We ran EAM (force field) on CoNi5 (P4/mmm) and found that its lowest zone-center optical phonon frequency (negative if imaginary) is 92.96 cm⁻¹.

When LaRhNiP2 (P4/nmm) is calculated with PET-OMat-S (machine-learned potential), the lowest zone-center optical phonon frequency (negative if imaginary) is 103.0 cm⁻¹.

We ran EAM (force field) on FePt4Pd4 (I4/mmm) and found that its lowest zone-center optical phonon frequency (negative if imaginary) is 81.71 cm⁻¹.

When BaY2O2 (I4/mmm) is calculated with DFT (LDA), the lowest zone-center optical phonon frequency (negative if imaginary) is 37.75 cm⁻¹.